Computed values

GGA-PBE predicts that Na7Mn2Sb5 (P2_1/m) has a formation enthalpy of -0.26 eV per atom.
MACE-MPA-0 (machine-learned potential) predicts that GaAlBAs3 (Cm) (remark: doubtful: it includes the strain energy of another functional's geometry) has a formation enthalpy of -0.02 eV per atom.
GGA-PBE predicts that GaBSb2 (R3m) has a formation enthalpy of 0.28 eV per atom.
MACE-MPA-0 (machine-learned potential) predicts that SnGeS2 (P4/mmm) has a formation enthalpy of -0.27 eV per atom.
PBE+U gives NiMn6SnO12 (Cm) a formation enthalpy of -1.79 eV per atom.
GGA-PBE predicts that AlCo3 (P-6m2) has a formation enthalpy of -0.08 eV per atom.
DFT-LDA predicts that a sheet of SnSeTe (remark: doubtful: it includes the strain energy of another functional's geometry) has a formation enthalpy of -0.12 eV per atom.
PET-OMat-S (machine-learned potential) gives AuInSn2 (P-3m1) a formation enthalpy of -0.07 eV per atom.
DFT-LDA gives TaNbO4 (P-42_1m) (remark: doubtful: it includes the strain energy of another functional's geometry) a formation enthalpy of -2.97 eV per atom.
r2SCAN meta-GGA gives TiReS4 (P-6m2) (remark: doubtful: it includes the strain energy of another functional's geometry) a formation enthalpy of -0.87 eV per atom.
DFT-LDA predicts that SbNbCl8 (C2/m) (remark: doubtful: it includes the strain energy of another functional's geometry) has a formation enthalpy of -1.09 eV per atom.
SevenNet-l3i5 (machine-learned potential) gives Zr2HfN3 (Immm) a formation enthalpy of -1.75 eV per atom.